A Pd_W center in WGe₂ [I4/mmm, No. 139] (1/9 substitution) was studied in SCAN+rVV10 (remark: doubtful: it includes the strain energy of another functional's geometry), where its substitution energy equals 0.63 eV.

Y₂FeGa₆ [Fm3̄m, No. 225] was studied in PBEsol+DMFT (remark: doubtful: differences from other cells or methods may come from unequal k-meshes, smearings or other settings), where its ratio of the quasiparticle effective mass to the band mass equals 1.720.

TaTi3Pt2Al6 [P3m1] was studied in DFT-PBEsol, where its electronic DOS in a window of about ±0.4 eV centered on the Fermi energy equals 0.830 states/eV per atom, its spin polarisation of the electronic states near the Fermi level equals -1.36 %, its highest spin magnetic moment among all atomic sites equals 0.104 Bohr magnetons and its ΔH_mix relative to Ta₂PtAl₃ (P63/mmc) and Ti₂PtAl₃ (P63/mmc) equals 9.127 meV atom⁻¹.

An As_Al center in Co₂AlSi₂ [P3̄m1, No. 164] (1/6 substitution) was studied in DFT-HSE06, where its substitution energy equals 1.22 eV.

Within DFT-HSE06, the YZn₃(001) surface [Pnma, No. 62] (5.0-Å-thick slab) is found to have a calculated band gap of 0.00 eV.

A neutral P vacancy (site 3 of 4) in Ga5P4Sb [Cm] (30-atom cell, from the pure elements) was studied in DFT (LDA) (remark: doubtful: it includes the strain energy of another functional's geometry), where its ΔE_f equals 3.42 eV.

Within TM, a Hᵢ[0] center in PbP₂O₆ [P2₁/c, No. 14] (simulation box of 72 atoms) is found to have a net μ_spin per cell of 1 Bohr magnetons and a highest spin magnetic moment among all atomic sites of 0.308 Bohr magnetons.

The (010) surface of Sr3Cu2O5 [Immm] (3.9 Å film) was studied in vdW-DF-cx, where its CBM depth below vacuum equals 3.36 eV.